1. Ba4Zr3O10 [I4/mmm]: rigid-ion Morse (force field) Hill-averaged shear modulus GH 73.86 GPa, polycrystalline Young's modulus (Hill) 188.8 GPa, C11 324.0 GPa, C12 68.05 GPa, C13 60.60 GPa, C33 258.8 GPa
2. Ni2Sc3Mg [P4/mmm]: PET-OMat-S (machine-learned potential) Hill-averaged shear modulus GH 35.07 GPa, polycrystalline Young's modulus (Hill) 90.34 GPa, C11 131.2 GPa, C12 50.33 GPa, C13 53.80 GPa, C33 79.62 GPa
3. Ag6SrSi2 [P4/mmm]: HSE06 (remark: doubtful) Hill-averaged shear modulus GH 35.23 GPa, C33 117.6 GPa, Poisson's ratio (Voigt–Reuss–Hill average) 0.306, aggregate compressional wave velocity VP 4.076 km s⁻¹, transverse sound velocity vt of the polycrystalline aggregate 2.156 km s⁻¹, θD from the mean sound velocity 267.7 K
4. PtCo4Ti5 [P4/mmm]: SevenNet-0 (machine-learned potential) Hill-averaged shear modulus GH 20.38 GPa, polycrystalline Young's modulus (Hill) 58.70 GPa, C11 173.0 GPa, C12 160.5 GPa, C13 157.9 GPa, C33 173.7 GPa
5. HgZn5Te6 [P1]: Stillinger-Weber (force field) (remark: doubtful: it relaxed to a cell whose proportions differ from the given one's by over 8%) Hill-averaged shear modulus GH 18.89 GPa, polycrystalline Young's modulus (Hill) 52.70 GPa, Poisson's ratio (Voigt–Reuss–Hill average) 0.395, aggregate compressional wave velocity VP 4.079 km s⁻¹, transverse sound velocity vt of the polycrystalline aggregate 1.701 km s⁻¹, θD from the mean sound velocity 190.0 K
6. PbMgKCs [Ama2]: r2SCAN Hill-averaged shear modulus GH 5.32 GPa, polycrystalline Young's modulus (Hill) 13.88 GPa, relative energy vs. the P21/m polymorph 10.28 meV/atom, Poisson's ratio (Voigt–Reuss–Hill average) 0.305, aggregate compressional wave velocity VP 2.254 km s⁻¹
7. InAuSr2 [Amm2]: MACE-MPA-0 (machine-learned potential) Hill-averaged shear modulus GH 12.99 GPa, polycrystalline Young's modulus (Hill) 33.52 GPa, Poisson's ratio (Voigt–Reuss–Hill average) 0.290, aggregate compressional wave velocity VP 2.680 km s⁻¹, transverse sound velocity vt of the polycrystalline aggregate 1.458 km s⁻¹, θD from the mean sound velocity 150.8 K
8. RuHfI6 [P-31m]: rev-vdW-DF2 Hill-averaged shear modulus GH 8.49 GPa, polycrystalline Young's modulus (Hill) 20.80 GPa, C11 20.43 GPa, C12 4.45 GPa, C13 6.90 GPa
9. Li3NbO4 [P2/c]: PBEsol Hill-averaged shear modulus GH 58.87 GPa, polycrystalline Young's modulus (Hill) 147.3 GPa, Poisson's ratio (Voigt–Reuss–Hill average) 0.251, aggregate compressional wave velocity VP 6.650 km s⁻¹, transverse sound velocity vt of the polycrystalline aggregate 3.833 km s⁻¹
10. Sc3Se2S2 [C2/m]: MACE-MPA-0 (machine-learned potential) Hill-averaged shear modulus GH 31.78 GPa, polycrystalline Young's modulus (Hill) 80.17 GPa, Poisson's ratio (Voigt–Reuss–Hill average) 0.262, aggregate compressional wave velocity VP 5.106 km s⁻¹, transverse sound velocity vt of the polycrystalline aggregate 2.902 km s⁻¹, θD from the mean sound velocity 340.5 K
11. Ti4Ge3O [Cmmm]: MACE-MPA-0 (machine-learned potential) (remark: doubtful: it relaxed to a cell whose proportions differ from the given one's by over 8%) Hill-averaged shear modulus GH 21.98 GPa, polycrystalline Young's modulus (Hill) 61.78 GPa, Poisson's ratio (Voigt–Reuss–Hill average) 0.406, aggregate compressional wave velocity VP 4.938 km s⁻¹, transverse sound velocity vt of the polycrystalline aggregate 1.966 km s⁻¹, θD from the mean sound velocity 265.8 K
12. AlAg8 [I4/mmm]: PBEsol Hill-averaged shear modulus GH 34.05 GPa, polycrystalline Young's modulus (Hill) 93.30 GPa, C11 180.3 GPa, C12 73.03 GPa, C13 106.6 GPa, C33 144.9 GPa
13. Ga3Ra2BaSi3H3 [R3]: PET-MAD-S 1.6 (machine-learned potential) Hill-averaged shear modulus GH 29.10 GPa, polycrystalline Young's modulus (Hill) 71.65 GPa, C11 95.50 GPa, C12 18.37 GPa, C13 28.00 GPa, C33 63.74 GPa
14. AlCoPtMn [F-43m]: SevenNet-0 (machine-learned potential) Hill-averaged shear modulus GH 17.97 GPa, polycrystalline Young's modulus (Hill) 52.18 GPa, C11 183.0 GPa, C12 181.3 GPa, C44 55.99 GPa, Poisson's ratio (Voigt–Reuss–Hill average) 0.452
15. NiPtCo3Mn5 [P4mm]: MACE-MPA-0 (machine-learned potential) Hill-averaged shear modulus GH 82.65 GPa, polycrystalline Young's modulus (Hill) 214.1 GPa, C11 230.8 GPa, C12 132.4 GPa, C13 152.8 GPa, C33 235.9 GPa
16. ZrBa2GeO6 [P4/mmm]: rigid-ion Morse (force field) Hill-averaged shear modulus GH 101.9 GPa, polycrystalline Young's modulus (Hill) 258.1 GPa, C11 343.7 GPa, C12 103.4 GPa, C13 113.3 GPa, C33 311.3 GPa
17. CoV2 [I4/mcm]: SevenNet-0 (machine-learned potential) Hill-averaged shear modulus GH 43.82 GPa, polycrystalline Young's modulus (Hill) 122.7 GPa, C11 231.0 GPa, C12 187.8 GPa, C13 175.8 GPa, C33 305.4 GPa
18. BeCd3S2Se2 [R3m]: PET-MAD-S 1.6+D3(BJ) (machine-learned potential) Hill-averaged shear modulus GH 18.29 GPa, polycrystalline Young's modulus (Hill) 49.82 GPa, C11 81.38 GPa, C12 44.26 GPa, C13 43.84 GPa, C33 123.0 GPa
19. InPd3 [Pm-3m]: PET-MAD-S 1.6 (machine-learned potential) Hill-averaged shear modulus GH 47.12 GPa, polycrystalline Young's modulus (Hill) 126.8 GPa, C11 176.3 GPa, C12 117.0 GPa, C44 64.33 GPa, Poisson's ratio (Voigt–Reuss–Hill average) 0.345
20. NbTaAs2P2 [Pm]: SevenNet-l3i5 (machine-learned potential) Hill-averaged shear modulus GH 63.78 GPa, polycrystalline Young's modulus (Hill) 166.7 GPa, Poisson's ratio (Voigt–Reuss–Hill average) 0.307, aggregate compressional wave velocity VP 5.376 km s⁻¹, transverse sound velocity vt of the polycrystalline aggregate 2.838 km s⁻¹, θD from the mean sound velocity 367.5 K
21. Au8SF6 [R-3]: PET-MAD-S 1.6+D3(BJ) (machine-learned potential) Hill-averaged shear modulus GH 10.04 GPa, polycrystalline Young's modulus (Hill) 29.07 GPa, C11 107.3 GPa, C12 90.67 GPa, C13 85.16 GPa, C33 99.02 GPa
22. VZrHfN2 [Cm]: MACE-MPA-0 (machine-learned potential) Hill-averaged shear modulus GH 108.0 GPa, polycrystalline Young's modulus (Hill) 278.2 GPa, Poisson's ratio (Voigt–Reuss–Hill average) 0.289, aggregate compressional wave velocity VP 6.355 km s⁻¹, transverse sound velocity vt of the polycrystalline aggregate 3.464 km s⁻¹, θD from the mean sound velocity 490.9 K
23. SbInF6 [R-3]: PET-MAD-S 1.6 (machine-learned potential) Hill-averaged shear modulus GH 16.46 GPa, polycrystalline Young's modulus (Hill) 35.94 GPa, C11 30.34 GPa, C12 -7.11 GPa, C13 16.79 GPa, C33 53.59 GPa
24. WTa7 [R-3m]: SevenNet-l3i5 (machine-learned potential) Hill-averaged shear modulus GH 25.54 GPa, polycrystalline Young's modulus (Hill) 73.63 GPa, C11 230.6 GPa, C12 186.4 GPa, C13 200.1 GPa, C33 252.2 GPa